Computed values

Task: estimate the r²SCAN result for Li5 S4 Sc1 [Pmmn].
Answer: computed band gap 3.77 eV

Q: What does r2SCAN+rVV10 give for the (13-41) surface of In9 P1 Sn7 Te15 [R-3m]?
A: The surface energy is 0.41 J/m².

Q: What does HSEsol give for Ba7Bi8GeCl40 [P2]?
A: The volume is 34.6 Å³ per atom.

Q: What does r²SCAN give for the (101) surface of SnGe2 [I41/amd]?
A: The surface energy is 0.95 J/m².